Compound & Method & d(ad–Ir), shortest, most stable site [Å] & Perpendicular height over the clean surface's highest atom, in the most favorable site [Å] & net atomic charge from Bader analysis at the most stable site [e] & Magnitude of the adatom's Hirshfeld magnetic moment (spin only) at the lowest-energy site [Bohr magnetons] \\
\hline
single Ta adatom on the Ir(100) surface & r2SCAN+rVV10 & 2.49 & 1.65 & 1.31 & 0.00 \\